Computed values

According to GGA-PBEsol, SnGe<sub>2</sub>O<sub>6</sub> (C2/c) (+1% equibiaxial strain in (001)) has a lowest Γ-point phonon frequency excluding acoustic modes (imaginary reported as negative) of 57.40 cm-1.
At the MACE-MPA-0 (machine-learned potential) level, B<sub>2</sub>NP (P-4m2) (remark: doubtful: it relaxed to a cell whose proportions differ from the given one's by over 8%) shows a lowest Γ-point phonon frequency excluding acoustic modes (imaginary reported as negative) of 313.2 cm-1.
At the PET-OMat-S (machine-learned potential) level, RuCoPtSi<sub>6</sub> (P3m1) shows a lowest Γ-point phonon frequency excluding acoustic modes (imaginary reported as negative) of 62.26 cm-1.
According to MACE-MPA-0 (machine-learned potential), NaMgAlS<sub>3</sub> (C2/c) has a lowest Γ-point phonon frequency excluding acoustic modes (imaginary reported as negative) of -133.6 cm-1.
At the PET-OMat-S (machine-learned potential) level, ordered Cd<sub>0.75</sub>Zn<sub>0.25</sub>S (P3m1) (keeping the Cd<sub>3</sub>ZnSe<sub>4</sub> lattice) shows a lowest Γ-point phonon frequency excluding acoustic modes (imaginary reported as negative) of 38.45 cm-1.
According to SevenNet-0 (machine-learned potential), SrPbRu<sub>2</sub>O<sub>6</sub> (P4/mmm) has a lowest Γ-point phonon frequency excluding acoustic modes (imaginary reported as negative) of -120.0 cm-1.
At the PET-OMat-S (machine-learned potential) level, rock-salt ScAs (Fm-3m) ((001)-plane biaxial strain: +2%, cell clamped out of plane) shows a lowest Γ-point phonon frequency excluding acoustic modes (imaginary reported as negative) of 188.9 cm-1.
According to DFT-LDA, a freestanding sheet of WS<sub>2</sub> (+3% equibiaxial in-plane strain) has a lowest Γ-point phonon frequency excluding acoustic modes (imaginary reported as negative) of 290.4 cm-1.
At the MACE-MPA-0 (machine-learned potential) level, Ni<sub>3</sub>AgCuIn (P3m1) shows a lowest Γ-point phonon frequency excluding acoustic modes (imaginary reported as negative) of 84.00 cm-1.
At the DFT-LDA level, a sheet of ZrS2 shows a lowest Γ-point phonon frequency excluding acoustic modes (imaginary reported as negative) of 162.8 cm-1.
At the PET-MAD-S 1.6 (machine-learned potential) level, V<sub>2</sub>W<sub>3</sub>N<sub>5</sub> (P-6m2) shows a lowest Γ-point phonon frequency excluding acoustic modes (imaginary reported as negative) of 68.61 cm-1.
According to MACE-MPA-0 (machine-learned potential), CdNiPCl (I-4m2) has a lowest Γ-point phonon frequency excluding acoustic modes (imaginary reported as negative) of -147.8 cm-1.
According to MACE-MPA-0 (machine-learned potential), BaAuInAs<sub>2</sub> (P3m1) (uniaxial strain ∥ [0001]: +1.5%) has a lowest Γ-point phonon frequency excluding acoustic modes (imaginary reported as negative) of 43.49 cm-1.
At the SevenNet-l3i5 (machine-learned potential) level, HfPtNi<sub>2</sub>Si<sub>4</sub> (Pm) (remark: doubtful: it relaxed to a cell whose proportions differ from the given one's by over 8%) shows a lowest Γ-point phonon frequency excluding acoustic modes (imaginary reported as negative) of 48.77 cm-1.
At the GGA-PBE level, θ-TaN (P-6m2) (+1.2% biaxial strain in the (0001) plane) shows a lowest Γ-point phonon frequency excluding acoustic modes (imaginary reported as negative) of 503.3 cm-1.
According to PBE+D3(BJ), HfS<sub>3</sub> (P2<sub>1</sub>/m) ((001)-plane biaxial strain: +4.5%, cell clamped out of plane) has a lowest Γ-point phonon frequency excluding acoustic modes (imaginary reported as negative) of 60.02 cm-1.
According to SevenNet-l3i5 (machine-learned potential), ordered Ge<sub>0.5</sub>Si<sub>0.5</sub>O<sub>2</sub> (Cmmm) ((001)-plane biaxial strain: +1.6%, cell clamped out of plane) has a lowest Γ-point phonon frequency excluding acoustic modes (imaginary reported as negative) of 200.9 cm-1.
At the GGA-PBEsol level, HfVCN (R3m) shows a lowest Γ-point phonon frequency excluding acoustic modes (imaginary reported as negative) of 158.7 cm-1.
At the PET-OMAD-S (machine-learned potential) level, chalcopyrite CuGaSe<sub>2</sub> (+0.8% equibiaxial strain in (001)) shows a lowest Γ-point phonon frequency excluding acoustic modes (imaginary reported as negative) of 60.52 cm-1.
According to GGA-PBE, Hf<sub>2</sub>TaC<sub>3</sub> (I4/mmm) has a lowest Γ-point phonon frequency excluding acoustic modes (imaginary reported as negative) of 136.5 cm-1.
According to GGA-PBEsol, CuPt-type In<sub>0.5</sub>Ga<sub>0.5</sub>As (+1.5% equibiaxial strain in (0001)) has a lowest Γ-point phonon frequency excluding acoustic modes (imaginary reported as negative) of 47.78 cm-1.
At the GGA-PBE level, Cs<sub>2</sub>AuInBr<sub>6</sub> (Fm-3m) shows a lowest Γ-point phonon frequency excluding acoustic modes (imaginary reported as negative) of -35.31 cm-1.
According to GGA-PBE, InAs (+2.25% equibiaxial strain in (110)) has a lowest Γ-point phonon frequency excluding acoustic modes (imaginary reported as negative) of 189.3 cm-1.
According to PET-OMAD-S (machine-learned potential), NbMo<sub>2</sub>CN<sub>2</sub> (P-6m2) has a lowest Γ-point phonon frequency excluding acoustic modes (imaginary reported as negative) of 162.5 cm-1.